Computed values

## the reaction SiH3N(CH3)2* → SiH2N(CH3)2* + H* on Si-terminated C54-TiSi2(111) precovered with 8.8 CH3 per nm², 1.36 nm² cell
optB88-vdW//rev-vdW-DF2 results
remark: the same calculation in rev-vdW-DF2 missed its lab check on clean surfaces' barriers; the barrier may be far too high, as the path may not begin at the reactant's lowest pose; the surface itself rearranges; the layer rearranges into a higher form than its reference, and a lower one may exist; may include a further rebuilding of the surface
energy of the activated complex relative to the reactant in the gas phase: 0.81 eV

## diamond cubic Si (Fd-3m), Au on Si's site next to interstitial Mn, charge -1, spin 5/2, about C3v symmetry, nucleus: Si with 4 Si at 2.32 to 2.44 Å and 1 Mn at 2.50 Å, 2.5 Å from the atom with the most spin, mean of 3 alike
HSE results
remark: sensitive to the k-mesh
site spin magnetisation (Voronoi-cell integration): 0.058 electrons
spin-up minus spin-down s occupation in the atom's PAW sphere: -0.002 electrons
p-projected spin magnetization within the atom's PAW sphere: 0.010 electrons
integrated d spin density inside the atomic PAW sphere: 0.008 electrons

## α-aluminium oxide (R-3c), Y-Ga pair (Y_Al–Ga_Al), charge +1, spin 1/2, about C1 symmetry, nucleus: Al with 6 O at 1.80 to 2.02 Å, 2.0 Å from the atom with the most spin
PBEsol on HSE06 geometries results
remark: the isotropic part lacks core polarization
²⁷Al isotropic hyperfine coupling constant: -10.1 MHz
axial part b of the aluminum-27 hyperfine interaction (A∥ = A_iso + 2b): 0.47 MHz

## vanadium trialuminide (I4/mmm), vacancy-N pair (Vac_V–N_i), tetragonal D0_22-ordered, space group I4/mmm (No. 139)
RPBE + defect scattering theory results
remark: not checked against measurements; only the initial slope, as a whole at.% may add far less
Δρ0,avg/c in the dilute limit: 162 μΩ cm per at.%

## copper dialuminide (I4/mcm), Ge randomly substituted for Al, concentration 18% on the aluminum sublattice, 11.9 per 100 sites overall
GGA-PBEsol results
density of states at the Fermi level: 0.29 states/(eV atom)

## amorphous In-Zn oxide (In:Zn = 5:1), In atom (neighbours O at 2.03, 2.03, 2.16, 2.21 and 2.30 Å; nearest metal In at 3.11 Å; 2.54 Å from the defect) at interstitial H (charge +1; as a hydroxyl; nearest metals In at 2.5 Å, In at 2.6 Å, In at 2.7 Å, In at 2.8 Å and Zn at 2.9 Å)
LAK on r²SCAN geometries results
remark: such values missed their lab check, which had only other elements; a learned potential made the glass
¹¹⁵In NQCC (C_Q): -322 MHz
quadrupole asymmetry parameter η: 0.49

## hafnium(IV) silicate (I41/amd), substitutional Sb on the Hf site (Sb_Hf), charge 0, spin 1/2, about D2d symmetry, nucleus: O with 1 Si at 1.63 Å, 1 Sb at 2.15 Å and 1 Hf at 2.23 Å, 2.15 Å from the atom with the most spin, mean of 4 alike
HSE results
remark: this charge is never the stable one
a_iso(¹⁷O): -88.1 MHz
axial component of the ¹⁷O hyperfine tensor, (A∥ − A_iso)/2: -13.8 MHz
site spin magnetisation (Voronoi-cell integration): 0.086 electrons
spin-up minus spin-down s occupation in the atom's PAW sphere: 0.010 electrons
p-projected spin magnetization within the atom's PAW sphere: 0.069 electrons

## reactant complex of the gas-phase ligand exchange NiCp(NO) + AlCl3 → NiCl(NO) + AlCpCl2, multiplicity = 1
PBE0-D3(BJ)//ωB97X-D3(BJ) results
remark: not checked against measurements; spin-contaminated
H_rel (298 K, separated reactants as zero): -50.5 kJ/mol

## O-site N dopant in amorphous InGaZnO (In/Ga/Zn = 2/3/1), site average
HISS results
remark: a learned potential made the glass; not checked against measurements, and a related check on crystals missed; a single hole may be bound too weakly
correlation energy U: -0.09 eV

## wurtzite ZnO (P63mc), Te on O's site, net spin 0 μB at charge +4 and 1 μB at charge +3, in a metastable form at charge +3
r²SCAN results
remark: the same atoms are lower as another defect; one charge is never the lowest (negative U); an unsure charge correction; one vibration describes it poorly; one charge would lose its carrier to a band; from an extrapolated curve; such values missed their lab check
HR factor, q = +4, starting at the q = +3 geometry: 36

## MoCl5 adsorbed on the Mo(321) surface precovered with 10.8 × 10^14 NH/cm², slab cell with a surface area of 1.11 nm²
optB88-vdW//rev-vdW-DF2 results
remark: the same calculation in rev-vdW-DF2 missed its lab check on clean surfaces; the layer rearranges into a higher form than its reference, and a lower one may exist; an adsorbed state may be short-lived; it may split as it lands
ΔΔE_ads vs. clean surface (positive = weaker binding): 3.29 eV

## N2O* → NO* + N* on Ru(0001) with 0.6 p-cymene molecules per nm² preadsorbed, 1.59 nm² cell, cymene: p-cymene
optB88-vdW//rev-vdW-DF2 results
remark: the same calculation in rev-vdW-DF2 missed its lab check on clean surfaces' barriers
energy barrier for the surface reaction from the adsorbed initial state: 0.08 eV
reverse activation barrier from the separately adsorbed products: 2.33 eV